Within LAK on r2SCAN geometries, an O atom (neighbours Ga at 1.95 Å (which has 3 O), In at 2.14 Å (5 O), In at 2.15 Å (6 O), In at 2.36 Å (6 O); 3.03 Å from the defect) at an O vacancy holding one H (charge +1; as H on metal; the missing O was bonded to 1 In, 1 Ga and 2 Zn; nearest metals Ga at 1.9 Å, Zn at 2.3 Å, In at 2.5 Å, Zn at 2.6 Å and Ga at 3.2 Å) in amorphous In-Ga-Zn-O (In:Ga:Zn = 3:2:1) (remark: such values missed their lab check; a learned potential made the glass; includes a lasting rearrangement of the glass; the sign means little, as η is near 1) is found to have a quadrupole coupling C_Q of ¹⁷O of -2.21 MHz and a field-gradient asymmetry η of 0.95.